* trigonal strontium ruthenium nickel oxide (SrRuNiO6) (P312): r2SCAN frequency of the lowest Γ-point optical mode (negative values denote imaginary frequencies) -256.9 1/cm
* tetragonal Zr-Hf-W compound ZrHf2W (P4/mmm): PBEsol N(E) within ~0.2 eV of E_F 1.419 states/eV per atom, Fermi velocity averaged over the Fermi surface 3.789 10⁵ m/s, G_VRH 48.37 GPa, polycrystalline Young's modulus (Hill) 128.8 GPa, elastic stiffness coefficient c11 202.6 GPa, elastic stiffness coefficient c12 96.30 GPa
* SrErIr4 (F-43m): HSE06 atomic volume 18 A^3/atom
* tetragonal CdSiN2 (I-42d), under 15 GPa: r2SCAN a-axis lattice constant 4.719 Å, unit-cell edge length c 7.894 Å, crystallographic density D_x 6.367 g/cc, mean nearest-neighbor separation 1.841 Å
* rhombohedral La-Ca-Pt-Al compound LaCaPtAl (R3m): r2SCAN crystallographic density D_x 5.338 g/cc, mean nearest-neighbor separation 2.818 Å, a-axis lattice constant 4.350 Å, unit-cell edge length c 22.84 Å, ⟨d⟩ from the La site to its 6 NNs 3.148 Å
* monoclinic silver(II) fluoride (AgF2) (P21/c), +0.5% biaxial strain parallel to (001): PET-OMat-S (machine-learned potential) (remark: without LO-TO splitting) top zone-centre optical mode 438 1/cm
* cubic V-Fe-W compound V4FeW3 (Im-3m): PBEsol+SOC (remark: doubtful: it includes the strain energy of another functional's geometry) VW–VFe mixing energy (Pm-3m endmembers as reference) -2.253 meV/atom
* LiBa2AgBr6 (R3): MACE-MPA-0 (machine-learned potential) B_0 13 GPa
* tetragonal tin sulfide (Sn4S5) (I4/m): PBEsol a-axis lattice constant 8.794 Å, unit-cell edge length c 5.550 Å, crystallographic density D_x 4.915 g/cc, mean nearest-neighbor separation 2.683 Å
* tetragonal ordered Mg0.5Zn0.5SnAs2 (I-4), +2% biaxial strain parallel to (100): r2SCAN strain energy 5.060 meV/atom, mean biaxial stress (tension positive) 1.499 GPa
* β-Sn (I41/amd), +1.6% biaxial strain in the (100) plane, other dimensions held: LDA (remark: without LO-TO splitting) top zone-centre optical mode 122 1/cm [experiment: unstrained Sn (β-Sn, I41/amd): highest zone-centre phonon = 132.5 cm⁻¹ (Γ5 mode, neutron scattering)]
* monoclinic In3AsS3 (Cm): PET-OMAD-S (machine-learned potential) atomic volume 28 A^3/atom
* CaGeO3 (R-3): r2SCAN heat of formation -2.5 eV/atom [experiment: CaGeO3 (triclinic, P-1): formation enthalpy = -1285.3 kJ/mol (298 K)]
* Cu2SnSiO6 (Pmm2), +2.25% shear strain between [100] and [010]: r2SCAN (remark: not the ground state; doubtful: it relaxed to a cell whose proportions differ from the given one's by over 8%) magnetization M 0.2 μB per atom
* Ta2CrIr (P4/mmm): optB88-vdW calculated energy gap 0.0 eV
* NaSrSeCl (R3m): r2SCAN (remark: doubtful) m_h* (harmonic average over directions) 1.150 m_e